{"formula": "(-111)-oriented monoclinic HfO2 with a hydroxylated surface holding 2.3 terminal OH, 2.3 bridged OH and 2.3 H2O per square nanometre", "case": "surface Hf atom (bonded to 6 O, and to O of the adsorbate; 2.0 Å below the adsorbate-free surface's top heavy atom) beside intact adsorbed Mo(CO)6, surface coverage 0.76 nm⁻²", "xc": "r2SCAN+rVV10", "minimum Hf–O bond length [Å]": 2.00, "longest Hf–O bond length [Å]": 2.20, "bond length between surface Hf and adsorbate O [Å]": 2.58}